At the r²SCAN level, ScNi$_3$Zn$_2$ in P6/mmm, No. 191 shows a formation enthalpy of -0.30 eV/atom.
At the r²SCAN level, KCoUN$_3$ in P2$_1$/m, No. 11 shows a distance between the nearest cobalt and nitrogen atoms of 1.88 Å, a distance between the nearest uranium and nitrogen atoms of 2.16 Å and a distance between the nearest potassium and nitrogen atoms of 2.91 Å.
At the r²SCAN level, TiNiRhPd in Pmmm, No. 47 shows an absorptive part of the interband relative permittivity at 0.5 eV of 20, an absorptive part of the interband relative permittivity at 0.75 eV of 23, an absorptive part of the interband relative permittivity at 1 eV of 27, an absorptive part of the interband relative permittivity at 1.25 eV of 31, an absorptive part of the interband relative permittivity at 1.5 eV of 40 and an absorptive part of the interband relative permittivity at 2 eV of 54.
According to r²SCAN, NbVSnC in P-3m1 has a logarithmic volume derivative of the magnetic moment of 11.5 and a bulk modulus under hydrostatic loading of 158 GPa.